We ran r2SCAN meta-GGA on Ge on the P site (Ge$_\text{P}$) in GaP (charge -1) and found that its distance of the germanium atom from its nominal lattice position is 0.00 angstrom.
When Ge on Ga's site in ZnInGaO4 in R3m (ordered model, charge +1) is calculated with r2SCAN meta-GGA, the distance of the germanium atom from its nominal lattice position is 0.01 angstrom.